Ba2Rh (Fm-3m), on the lattice of Sr2Rh by r²SCAN -> density of states within about 0.2 eV of the Fermi level 0.715 states/eV per atom, mean Fermi velocity 4.501 10⁵ m/s
α-titanium (P6₃/mmc, hexagonal), uniaxial [0001] strain of -2% by HISS -> density of states within about 0.2 eV of the Fermi level 0.504 states/eV per atom, mean Fermi velocity 4.648 10⁵ m/s
TaMo5 (P-3m1) by r²SCAN -> density of states within about 0.2 eV of the Fermi level 0.502 states/eV per atom, Drude plasma energy (mean over directions) 7.578 eV, Drude plasma energy (in the basal plane) 7.510 eV, Drude plasma energy (along c) 7.711 eV, resistivity times mean free path, ρλ (mean over directions) 7.660 10⁻¹⁶ Ω m², resistivity times mean free path, ρλ (in the basal plane) 7.834 10⁻¹⁶ Ω m²
In3TeIS (P3m1) by r²SCAN -> density of states within about 0.2 eV of the Fermi level 0.156 states/eV per atom
VFeRhPt (Pmmm, orthorhombic) by PBEsol (remark: doubtful) -> density of states within about 0.2 eV of the Fermi level 0.575 states/eV per atom, mean Fermi velocity 3.569 10⁵ m/s, spin polarisation near the Fermi level -49.88 %, shear modulus (Hill average) 144.9 GPa, Young's modulus (Hill average) 361.8 GPa, largest spin moment on one atom 2.499 μB
WNi₂ (Immm, orthorhombic), ε_biax = -1% in the (001) plane by PBEsol -> density of states within about 0.2 eV of the Fermi level 0.593 states/eV per atom, mean Fermi velocity 4.138 10⁵ m/s, energy relative to the unstrained cell 3.912 meV/atom, mean in-plane stress, positive in tension -5.331 GPa
Fe₇CoN₂ (I4/mmm, tetragonal) by MS0 -> density of states within about 0.2 eV of the Fermi level 0.515 states/eV per atom, spin polarisation near the Fermi level -54.78 %, largest spin moment on one atom 3.098 μB
C49 hafnium disilicide (Cmcm, orthorhombic) by PBEsol -> density of states within about 0.2 eV of the Fermi level 0.234 states/eV per atom
SnSiC₃ (R3̄m, rhombohedral), with the lattice vectors of GeSiC₃ by HSE06 -> density of states within about 0.2 eV of the Fermi level 0.089 states/eV per atom
MgZr₃ (Pmm2, orthorhombic) by HSE06 (remark: doubtful: the average over energy may be far from the value at the Fermi level itself, and can even change the other way) -> density of states within about 0.2 eV of the Fermi level 0.749 states/eV per atom
HfNiCuIn (F4̄3m, cubic), ε_biax = -3% in the (001) plane by HISS+SOC -> density of states within about 0.2 eV of the Fermi level 0.275 states/eV per atom, mean Fermi velocity 5.835 10⁵ m/s, energy relative to the unstrained cell 16.47 meV/atom, mean in-plane stress, positive in tension -5.415 GPa
PdNiGe₂ (Pmc2₁, orthorhombic), with the lattice vectors of CoNiGe₂ by HSE06 -> density of states within about 0.2 eV of the Fermi level 0.179 states/eV per atom
rhombohedral nickel carbide by r²SCAN -> density of states within about 0.2 eV of the Fermi level 0.625 states/eV per atom
NbVN (P31m, trigonal) by WC -> density of states within about 0.2 eV of the Fermi level 0.463 states/eV per atom
CdNi (R-3m) by PBEsol+SOC -> density of states within about 0.2 eV of the Fermi level 0.896 states/eV per atom
CaLaPd₂Sb₂ (P3̄m1, trigonal), with the lattice vectors of BaLaPd₂Sb₂ by PBEsol -> density of states within about 0.2 eV of the Fermi level 0.300 states/eV per atom